Within GGA-PBEsol, a zirconium-for-titanium substitution (ZrTi) (site 2 of 2) in Al₄Ti₃C₆ (#166) (site fraction 1/12) is found to have a substitution energy of -0.1 eV.

Within HSE06, a neutral vanadium vacancy defect (Va_V) (next to 8 Ru) in V₅Ru₆Si (#65) (36-site supercell) is found to have a DOS near EF (about ±0.4 eV) of 0.682 states/eV per atom.

TaSi₂C₃ (#119) was studied in GGA-PBEsol, where its min. optical phonon freq. at Γ (imag. as negative) equals 144.9 cm^-1.

Pb2AlTaO6 (Fm-3m) was studied in HSE06, where its cell parameter a equals 7.838 angstrom.